First-principles data

At the rev-vdW-DF2 level, HF* on Ir(111) shows an internal F-H bond length of the adsorbate of 0.95 Å.
At the r2SCAN meta-GGA level, B-doped 3C-SiC (F-43m, 7.6×10²⁰ cm⁻³, 1.56% of C sites substituted) (periodic array of neutral dopants, at the undoped r2SCAN lattice, no spin-orbit coupling) (remark: not checked against measurements; its carriers are neither clearly free nor bound; the valence band edge is ill-defined) shows a minority-spin VB edge shift (doped − undoped), lowest split level of -0.185 eV, a VBM spectral weight in the lowest of its split levels (minority spin) of 49 %, a change in energy with doping of the next-to-lowest level split from the top of the valence band, for minority spin of 0.318 eV and a minority-spin spectral weight of the second-lowest VBM sublevel of 50 %.